Computed values

| Formula | Space group | Case | Theory | Result |
|---|---|---|---|---|
| RuIn2O5 | C2/c | - | r²SCAN | mean atomic volume 11.8 Å³/atom |
| Al3LuO6 | P42/nmc | - | r²SCAN | mean atomic volume 9.2 Å³/atom |
| RuCoO3 | Pmn21 | - | r²SCAN+U | theoretical density 6.30 g/cm³; energy relative to competing phases 35 meV per atom; density of states at the Fermi energy 0.24 per eV per atom |
| Cu3GeO5 | P-1 | - | r²SCAN | mean atomic volume 10.2 Å³/atom |
| Gd3TiO6 | R-3 | - | r²SCAN+U | heat of formation -3.66 eV per atom |
| NbVO5 | C2/m | - | r²SCAN | mean atomic volume 11.7 Å³/atom |
| Ca2ZrS4 | Pbam | - | r²SCAN+rVV10 | mean atomic volume 22.6 Å³/atom |
| (100)-oriented Bi3V surface | Cmce | - | r²SCAN+rVV10 | surface formation energy 0.28 J/m^2 |
| WBi3O7 | C2 | - | r²SCAN+U | theoretical density 9.38 g/cm³; energy relative to competing phases 80 meV per atom |
| GaAg3SrSe4 | Pca21 | - | r²SCAN+rVV10 | theoretical density 5.81 g/cm³; energy relative to competing phases 37 meV per atom; cohesive energy 3.58 eV per atom |
| FePdAl2 | Fm-3m | no spin | r²SCAN+rVV10 | heat of formation -0.46 eV per atom |
| Ba3Ir2O9 | R-3c | - | r²SCAN | O2 release energy 2.19 eV per molecule; first-step weight loss due to O2 release 1.2 % |